Computed values

When CaY2Si3O10 in P-1, triclinic is calculated with hybrid DFT (HSE06), the calculated minimum vertical gap between the valence and conduction bands is 6.91 eV and the calculated E_g^SOC is 6.82 eV. When Zn2P3Cl in C2/c, monoclinic is calculated with DFT (r2SCAN), the calculated minimum vertical gap between the valence and conduction bands is 2.22 eV. When Tl3Sc3USe8 in R-3m, rhombohedral is calculated with hybrid DFT (HSE06), the calculated minimum vertical gap between the valence and conduction bands is 1.62 eV. When alluaudite-like AgNi3(HPO4)2(PO4) is calculated with hybrid DFT (HSE06), the calculated minimum vertical gap between the valence and conduction bands is 4.76 eV. When Ag3NiF7 in C2/m is calculated with hybrid DFT (HSE06), the calculated minimum vertical gap between the valence and conduction bands is 1.17 eV. We ran hybrid DFT (HSE06) on NaAgF6 in R-3 and found that its calculated minimum vertical gap between the valence and conduction bands is 3.68 eV and its calculated E_g^SOC is 3.68 eV. We ran hybrid DFT (HSE06) on cadmium oxide (CdO) in P63/mmc, hexagonal and found that its calculated minimum vertical gap between the valence and conduction bands is 1.39 eV and its calculated E_g^SOC is 1.09 eV. As measured, CdO (Fm-3m) has a smallest direct gap of 2.3 eV (approximate) and an optical gap of 2.29 eV (polycrystal, direct, Burstein-shifted, electron concentration 0.9 to 1.6e20 cm-3, photocurrent quantum yield spectra). When Rb2NiMnCl6 in R-3m, rhombohedral is calculated with hybrid DFT (HSE06), the calculated minimum vertical gap between the valence and conduction bands is 3.44 eV. We ran hybrid DFT (HSE06) on Rb2NiNp3O12 in R-3m, rhombohedral and found that its calculated minimum vertical gap between the valence and conduction bands is 2.77 eV. We ran hybrid DFT (HSE06) on K3CeSm3S8 in R-3m, rhombohedral (remark: 4f levels left out) and found that its calculated minimum vertical gap between the valence and conduction bands is 2.64 eV. When TlAcUO6 in P-31c is calculated with hybrid DFT (HSE06), the calculated minimum vertical gap between the valence and conduction bands is 3.59 eV, the calculated E_g^SOC is 3.34 eV and the calculated minimum vertical band gap in the presence of SOC is 3.37 eV. When lanthanum ferrite (LaFeO3) in P4mm, tetragonal is calculated with r²SCAN+U, the calculated minimum vertical gap between the valence and conduction bands is 2.82 eV.